Computed values

CdHgTe8Zn6 (No. 8) by optB88-vdW => calculated widest gap near the Fermi level 0.516 eV, calculated gap between filled and empty levels 0.516 eV
Sr2Pt4PdGa3 (P-4m2), Si substituting for Ga (8-fold site), 1 in 12 by r2SCAN+SOC => density of states within about 0.4 eV of the Fermi level 0.400 states/eV per atom